r²SCAN run on Y₂O₃ (space group Ia3̄), bixbyite-type, (011)[100] shear, remaining stresses relaxed finished: strain normal to the plane (at 1.4% shear strain) = 0.0 %, strain normal to the plane (at 3.5% shear strain) = 0.0 %, strain normal to the plane (at 7% shear strain) = -0.1 %, strain normal to the plane (at 10.5% shear strain) = -0.1 %, strain normal to the plane (at 14% shear strain) = -0.2 %, strain normal to the plane (at 17.5% shear strain) = -0.3 %
r²SCAN run on AlN (space group P6₃mc), ordered B-for-Al substitution (1 per 2 Al sites), wz-AlBN₂, charge-neutral, SG Cm, B in fully occupied (0001) layers, shear loading on (101̄0) along [1̄21̄0], remaining stresses relaxed (remark: the cell distorts with no load, and only one orientation of that was followed; B has broken a bond, so the cell is no longer wurtzite) finished: strain normal to the plane (at 1.4% shear strain) = 0.6 %, strain normal to the plane (at 3.5% shear strain) = 1.4 %, strain normal to the plane (at 7% shear strain) = 2.6 %, strain normal to the plane (at 10.5% shear strain) = 3.8 %, strain normal to the plane (at 12.2% shear strain) = 4.4 %, strain normal to the plane (at 14% shear strain) = 4.9 %
r²SCAN run on InAs (space group F4̄3m), under equibiaxial tensile strain in the (100) plane, relaxed along the normal finished: strain normal to the plane (at 0.8% biaxial strain) = -0.9 %, strain normal to the plane (at 2% biaxial strain) = -2.2 %, strain normal to the plane (at 4% biaxial strain) = -4.6 %, strain normal to the plane (at 6% biaxial strain) = -7.0 %, strain normal to the plane (at 8% biaxial strain) = -9.5 %, strain normal to the plane (at 10% biaxial strain) = -12.1 %
r²SCAN run on GaAs (space group F-43m), ordered alloy with Si on 1 of 8 As sites, neutral Ga8As7Si cell of symmetry F-43m, in shear on (111) along [11-2], other stresses relaxed finished: strain normal to the plane (at 21% shear strain) = -0.3 %, strain normal to the plane (at 24.5% shear strain) = -0.4 %, strain normal to the plane (at 28% shear strain) = -0.6 %, strain normal to the plane (at 31.5% shear strain) = -0.7 %, strain normal to the plane (at 35% shear strain) = -0.9 %, strain normal to the plane (at 38.5% shear strain) = -1.1 %